{"compound": "neutral Ar atom interacting with a neutral Cd atom in vacuum", "system": "lowest state found, referenced to the free atoms", "method": "scalar-relativistic LDA", "remark": "not checked against measurements", "potential energy of interaction with the atoms 2.2 Å apart [eV]": 1.564, "potential energy of interaction with the atoms 2.4 Å apart [eV]": 0.771, "potential energy of interaction with the atoms 2.6 Å apart [eV]": 0.358, "potential energy of interaction with the atoms 2.8 Å apart [eV]": 0.143, "potential energy of interaction with the atoms 3 Å apart [eV]": 0.034, "potential energy of interaction with the atoms 3.25 Å apart [eV]": -0.024}
{"compound": "β-Si3N4(0001) with 6.0 OH and 6.0 NH per nm²", "system": "F atom (in HF, which has no bond to the surface; bonded to H; donating an H bond to O) of reacted F2 (split into HF (with H from the slab, with no bond to the surface) and F (on N)), coverage 0.67 per nm²", "method": "r²SCAN on r²SCAN+rVV10 geometries", "remark": "the surface is metastable, as it has a lower form; other products may be lower", "Bader atomic charge q(F) in the electronic ground state [e]": -0.81, "Bader charge on core-ionised F, counting the hole's positive charge [e]": -0.02, "increase in the adsorbate's Bader electron population with the core hole (an overestimate of the charge transfer)": 0.18}
{"compound": "gaseous benzenethiol (PhSH)", "system": "C atom (bonded to H and 2 C; C-C 1.39 Å; the higher in binding energy of 2 such; one of 2 alike), one molecule in free space", "method": "PBEsol ΔSCF on r²SCAN+rVV10 geometries", "C 1s core-electron binding energy (CEBE) relative to vacuum after calibration to a single measured line [eV]": 290.42, "C 1s binding energy shift relative to C bonded to 4 H in gas-phase CH4 [eV]": -0.42}
{"compound": "B19 Mg0.5Cd0.5", "system": "geometry optimized at the r²SCAN level, axis convention b < a < c", "method": "DFT (PBEsol)", "areal ballistic conductance for transport normal to the (111) plane [×10¹⁵ S/m²]": 0.652}
{"compound": "silanol-terminated SiO2(101) in the α-cristobalite structure, αOH = 4.9 OH/nm² (single silanols only)", "system": "reaction O-Sn(NMe2)3* → O-SnH(NMe2)2* + MeN=CH2 (β-hydride elimination; following O-H* + Sn(NMe2)4 → O-Sn(NMe2)3* + HNMe2; the grafted Sn is bonded to one O of the surface), A = 1.63 nm² per surface cell", "method": "r²SCAN+rVV10", "ZPE contribution to the activation energy [eV]": -0.18}
{"compound": "3C-silicon carbide", "system": "silver-for-carbon substitution", "method": "G₀W₀@r²SCAN + r²SCAN relaxation energies", "remark": "less sure for a partly filled d or f shell; not converged with the cell's size; not checked against measurements", "transition level ε(2+/+) measured from the VBM [eV]": 1.71}
{"compound": "single oxygen vacancy co-decorated with H and F near the amorphous HfO2/amorphous In3GaZn2O8 heterointerface", "system": "distance from interface 1 into the amorphous In3GaZn2O8: 0.5 Å", "method": "HISS", "remark": "one site in one model; a lower structure may be missing; not checked against measurements", "reaction energy for passivation with H2 and F2 molecules as sources and sinks of atoms (negative if exothermic), EF at mid-gap of amorphous In3GaZn2O8 [eV]": -5.83, "passivation reaction energy (negative if exothermic) from HF (Fermi level at mid-gap of amorphous In3GaZn2O8) [eV]": -2.79}
{"compound": "Co3Ga16Y4", "space_group": "P4/mmm", "system": "r2SCAN-relaxed structure", "method": "LAK", "ρλ along the a axis at constant λ [×10⁻¹⁶ Ω m²]": 30.3, "resistivity–mean free path product for transport along c, constant-λ approximation [×10⁻¹⁶ Ω m²]": 112, "ρλ product (constant mean free path, from the direction-averaged conductivity) [×10⁻¹⁶ Ω m²]": 40.0}
{"compound": "reaction 1/2 RuSi(s) + SiHCl3(g) → 1/4 Ru2Si3(s) + 3/4 SiCl4(g) + 1/2 H2(g)", "method": "rev-vdW-DF2", "remark": "not checked against measurements", "electronic energy change of the reaction, ΔE [eV]": -0.15, "ΔrG at 200 °C, pi = 1 bar for every gas [eV]": -0.22, "ΔrG at 300 °C, pi = 1 bar for every gas [eV]": -0.23, "ΔrG at 400 °C, pi = 1 bar for every gas [eV]": -0.24}
{"compound": "(001)-oriented polar orthorhombic Hf0.5Zr0.5O2 (space group Pca2_1) between short-circuited nitrogen-terminated VN(111) electrodes", "system": "abrupt monodomain MFM stack, ordered alloy of 8 cation layers, rs-VN strained to the ferroelectric's lattice, P with respect to cubic fluorite", "method": "r²SCAN+rVV10", "remark": "this method missed its lab check; an electrode reconstructed; sensitive to spin; includes any change in the interface's bonding", "n-type SBH difference between polarization states (away from minus toward the electrode) [eV]": -1.04, "switching-induced shift of the electron injection barrier, extrapolated to a thick film (P away from minus toward the electrode) [eV]": -0.78, "effective screening length λ_eff [Å]": -0.063}
{"compound": "InGaZnO4 (IGZO)", "space_group": "P2/m", "system": "lithium-for-zinc substitution neighboring a silicon-for-gallium substitution, Ga and Zn ordered in rows, charge 0, atom: O with 1 Si at 1.64 Å, 1 Ga at 1.95 Å and 1 Li at 2.19 Å, 1.6 Å from the defect", "method": "PBEsol ΔSCF on r²SCAN geometries", "remark": "such values missed their lab check", "O 1s core-level shift relative to the same site in the perfect crystal [eV]": 0.30, "O 1s BE shift referenced to the mean over O sites in the pristine host [eV]": 0.57}
{"compound": "the second transition state in the aqueous oxidation of the Si-H bond of SiH(GeH3)2-H (a cluster model of SiGe) by H2O2", "system": "3 further explicit waters, etchant at 1 mol/L, multistep oxidation; at this point: H-O forms, Si-H breaks and O-O breaks", "method": "ωB97M-V/SMD//B3LYP-D4", "Wiberg bond order (WBO) of the silicon–hydrogen bond to the leaving group": 0.70, "IAO charge on the central Si atom [e]": 0.58, "partial charge on the leaving hydrogen from intrinsic atomic orbital analysis [e]": -0.12}
{"compound": "monoclinic HfO2", "space_group": "P21/c", "system": "vacancy of Hf, net spin 0 μB at charge -2 and 1 μB at charge -3, in a metastable form at charge -3", "method": "DD-r²SCAN", "remark": "one charge is never the lowest (negative U); a lower electronic state was found; one vibration describes it poorly; such values missed their lab check", "Huang–Rhys S of the final charge state -2 after a vertical transition at the geometry of charge state -3": 43, "accepting-mode phonon energy ħΩ for charge state -2, along the -2/-3 configuration coordinate [meV]": 70, "Huang–Rhys S of the final charge state -3 after a vertical transition at the geometry of charge state -2": 130, "accepting-mode phonon energy ħΩ for charge state -3, along the -2/-3 configuration coordinate [meV]": 33}
{"compound": "scission of surface-bound Mo(CH2CHCH2)(CH2CHCH) into surface-bound Mo(CH2CHCH2) and CH2CHCH on Mo(110)", "method": "harmonic transition-state theory on RPBE//rev-vdW-DF2", "remark": "the barrier may be too low, as DFT didn't follow the whole path", "log10 of the rate constant of the forward reaction in s⁻¹ at 200 °C": 2.5, "log10 of the rate constant of the forward reaction in s⁻¹ at 300 °C": 4.3, "log10 of the rate constant of the forward reaction in s⁻¹ at 400 °C": 5.6, "log10 of the reverse rate coefficient in s⁻¹ per surface site at 300 °C, for unit coverages of the reacting species": 5.3}
{"compound": "Ca5Pd6Ge6", "space_group": "Im-3m", "system": "r2SCAN structure", "method": "LAK + Boltzmann transport with a constant relaxation time", "remark": "the same calculation in r2SCAN missed its lab check on Hall coefficients for a constant mean free path; the mean Hall coefficient's sign depends on the scattering that is assumed", "low-field ordinary Hall constant at 295 K (positive if hole-like) [×10⁻¹⁰ m³/C]": -0.475}
{"compound": "zinc-blende InP", "space_group": "F-43m", "system": "Si on P's site, in its lowest form at each charge", "method": "HSE06 hybrid DFT", "transition level ε(0/-) measured from the VBM [eV]": 0.17, "dε(0/-1)/dP, referenced to the VBM [meV/GPa]": -4, "d(EC − ET)/dp, 0/-1 level [meV/GPa]": 92, "expt.": "InP (F-43m): defect level above the valence band = 0.03 eV (for Si, acceptor)"}